DFT results

1. hexagonal lanthana (space group No. 164), (0001) in-plane biaxial strain of +0.75%: PET-OMAD-S (machine-learned potential) (remark: doubtful: it relaxed to a cell whose proportions differ from the given one's by over 8%) energy relative to the unstrained cell 2.042 meV/atom, mean in-plane stress, positive in tension 2.603 GPa
2. hafnium zirconium molybdenum nitride HfZrMo4N6 (space group No. 146), (0001) in-plane biaxial strain of +1.6%: PET-OMat-S (machine-learned potential) energy relative to the unstrained cell 7.236 meV/atom, mean in-plane stress, positive in tension 6.543 GPa